- Rb<sub>2</sub>P<sub>3</sub> (Fmmm): r2SCAN and r2SCAN+rVV10 highest infrared-active longitudinal optical mode frequency 510 cm^-1
- Cu<sub>2</sub>ZnSiTeS<sub>3</sub> (Cm): r²SCAN highest infrared-active longitudinal optical mode frequency 501 cm^-1
- Rb<sub>8</sub>Fe<sub>2</sub>O<sub>7</sub> (P2<sub>1</sub>/c): r2SCAN+U and HSE06 highest infrared-active longitudinal optical mode frequency 643 cm^-1
- Lu<sub>6</sub>WO<sub>12</sub> (R-3): r²SCAN highest infrared-active longitudinal optical mode frequency 696 cm^-1
- Tl<sub>6</sub>SBr<sub>4</sub> (P4/mnc): r2SCAN and r2SCAN+rVV10 highest infrared-active longitudinal optical mode frequency 222 cm^-1
- SnS<sub>2</sub>O<sub>6</sub>F<sub>2</sub> (P2<sub>1</sub>/c): r2SCAN and r2SCAN+rVV10 highest infrared-active longitudinal optical mode frequency 1357 cm^-1
- Na<sub>4</sub>Li<sub>5</sub>(BO<sub>3</sub>)<sub>3</sub> (C2/c): r²SCAN highest infrared-active longitudinal optical mode frequency 1367 cm^-1
- Bi2GeO5 (C2/c): r²SCAN highest infrared-active longitudinal optical mode frequency 804 cm^-1
- zircon thorium orthogermanate: r²SCAN highest infrared-active longitudinal optical mode frequency 832 cm^-1
- chalcopyrite InGaP2 (I-42d): r²SCAN highest infrared-active longitudinal optical mode frequency 385 cm^-1 [expt.: Ga0.5In0.5P (R3m): zone-centre LO phonon 380 cm⁻¹ (film, GaP-like LO mode, spontaneously ordered alloy, approximate, Raman scattering)]
- MgGa<sub>2</sub>Te<sub>2</sub>Se<sub>2</sub> (P1): r2SCAN and r2SCAN+rVV10 highest infrared-active longitudinal optical mode frequency 303 cm^-1
- Y<sub>6</sub>IrO<sub>12</sub> (R-3): PBEsol+U highest infrared-active longitudinal optical mode frequency 655 cm^-1
- MnTa<sub>3</sub>(PO<sub>4</sub>)<sub>6</sub> (P1): r2SCAN+U and HSE06 highest infrared-active longitudinal optical mode frequency 1296 cm^-1
- strontium cobalt tungstate (C2/m): r2SCAN+U and HSE06 highest infrared-active longitudinal optical mode frequency 764 cm^-1
- 4H-carborundum: r²SCAN highest infrared-active longitudinal optical mode frequency 978 cm^-1 [expt.: SiC (cubic, F-43m): zone-centre LO phonon 972 cm⁻¹]
- barium selenite (Pnma): r²SCAN highest infrared-active longitudinal optical mode frequency 812 cm^-1
- rhombohedral LaFeO3 (R-3c): r2SCAN+U and HSE06 (remark: has imaginary modes) highest infrared-active longitudinal optical mode frequency 667 cm^-1
- potassium lanthanum tetraphosphate (P2<sub>1</sub>): r²SCAN highest infrared-active longitudinal optical mode frequency 1323 cm^-1
- La<sub>3</sub>FeInS<sub>7</sub> (P6<sub>3</sub>): r2SCAN and HSE06 highest infrared-active longitudinal optical mode frequency 371 cm^-1
- ilmenite-type calcium metastannate: r²SCAN highest infrared-active longitudinal optical mode frequency 650 cm^-1
- lanthanum orthotantalate (C2/c): r²SCAN highest infrared-active longitudinal optical mode frequency 820 cm^-1
- Ba3ZnO4 (R-3c): r²SCAN highest infrared-active longitudinal optical mode frequency 590 cm^-1
- CuAlGeS4 (I-4): r²SCAN highest infrared-active longitudinal optical mode frequency 468 cm^-1
- BiMnSe<sub>2</sub>I (C2/m): r2SCAN+rVV10 and PBEsol+U highest infrared-active longitudinal optical mode frequency 216 cm^-1